DFT results

wurtzite GaN co-doped with Mg (8.33% of cation sites) and Nb (4.17% of cation sites), stress-free, one quasi-random Ga42Mg4Nb2N48 cell, single domain by HSE06 (remark: not checked against measurements) -> C11 337 GPa, C12 129 GPa, C13 100 GPa, C33 352 GPa, C44 92 GPa
Cl at the Cu(111)/Ta-terminated rock-salt TaN(111) coincidence interface, one solute atom per 0.72 nm², matched at 13:9 surface cells, rotated by 13.9°, TaN strained by -2.3% and -2.3% by r²SCAN (remark: not checked against measurements; an idealized interface, with no sites tried inside the TaN; the partner has distorted) -> solute segregation energy to the lowest-energy site from a substitutional site in bulk Cu (negative if bound) -0.48 eV
H-covered Ge(001)-2×1, neutral C atom on Ge's site, 1.28 nm² cell by rev-vdW-DF2//r2SCAN+rVV10 (remark: r2SCAN+rVV10 missed its lab check) -> energy of the atom in the outermost layer relative to the ninth layer -1.20 eV, energy of the atom in the second layer relative to the ninth layer -0.37 eV, E_seg(9→3), inter-row site, negative = favourable 0.41 eV, energy of the atom in the third layer under a dimer row relative to the ninth layer -0.49 eV, segregation energy from layer 9 to layer 4 (between dimer rows), negative if favorable 0.29 eV, layer-9-to-layer-4 segregation energy, beneath-dimer-row position, negative values favour segregation -0.33 eV
m-HfO2, interstitial Co atom (Co_i), net spin 0 μB at charge -1 and 1 μB at charge -2 by r²SCAN (remark: a lower electronic state was found; one charge is never the lowest (negative U); one charge would lose its carrier to a band; the host also self-traps holes; such energies were too low in their lab check) -> vertical emission energy for radiative capture of a hole by the defect in charge state -2 1.75 eV